DFT results

PBEsol on rescaled r²SCAN geometries gives a freestanding [100]-oriented nanowire, 2.04 nm in diameter, of Ta (tantalum) (Im-3m) (60 atoms/cell) (remark: not checked against measurements) an excess energy with respect to bulk at 0 K of 0.607 eV per atom and an excess energy per unit nominal surface area at 0 K of 2.79 J m⁻².